DFT results

## tetragonal AlVSbO$_{6}$ (P4$_{2}$nm, tetragonal)
r²SCAN+U and HSE06 results
remark: signs depend on the cell's orientation
e15 coefficient: -0.20 C/m²
e31 coefficient: 0.00 C/m²
e33 coefficient: 0.27 C/m²

## triclinic CaAl$_{2}$Si$_{6}$O$_{16}$ (P1, triclinic)
r²SCAN results
remark: signs depend on the cell's orientation
e11 coefficient: -0.14 C/m²
e12 coefficient: -0.19 C/m²
e13 coefficient: -0.01 C/m²
e14 coefficient: -0.01 C/m²
e15 coefficient: -0.01 C/m²
e16 coefficient: -0.18 C/m²

## orthorhombic Cd$_{3}$SeS$_{2}$ (Fdd2, orthorhombic)
r²SCAN+rVV10 and r²SCAN results
remark: signs depend on the cell's orientation
e15 coefficient: -0.30 C/m²
e24 coefficient: 0.30 C/m²
e31 coefficient: -0.29 C/m²
e32 coefficient: 0.30 C/m²
e33 coefficient: 0.00 C/m²

## orthorhombic Rb$_{2}$Se$_{3}$ (Cmc2$_{1}$, orthorhombic)
r²SCAN+rVV10 and r²SCAN results
remark: signs depend on the cell's orientation
e15 coefficient: 0.15 C/m²
e24 coefficient: -0.04 C/m²
e31 coefficient: 0.27 C/m²
e32 coefficient: 0.04 C/m²
e33 coefficient: 0.13 C/m²

## wurtzite-derived Zn$_{2}$PN$_{3}$
r²SCAN results
remark: signs depend on the cell's orientation
e15 coefficient: -0.32 C/m²
e24 coefficient: -0.16 C/m²
e31 coefficient: -0.27 C/m²
e32 coefficient: -0.25 C/m²
e33 coefficient: 0.96 C/m²

## monoclinic VS$_{3}$O$_{9}$ (Cc, monoclinic)
r²SCAN+U and HSE06 results
remark: signs depend on the cell's orientation
e11 coefficient: -0.27 C/m²
e12 coefficient: -0.21 C/m²
e13 coefficient: -0.23 C/m²
e15 coefficient: -0.04 C/m²
e24 coefficient: -0.25 C/m²
e26 coefficient: -0.42 C/m²

## rhombohedral Cu$_{3}$TaSe$_{3}$S (R3m, rhombohedral)
r²SCAN results
remark: signs depend on the cell's orientation
e15 coefficient: 0.06 C/m²
e22 coefficient: 0.08 C/m²
e31 coefficient: 0.06 C/m²
e33 coefficient: -0.16 C/m²

## BaPtIrO6 (P312)
r²SCAN and HSE06 results
remark: signs depend on the cell's orientation
e14 coefficient: -0.10 C/m²
e22 coefficient: -0.17 C/m²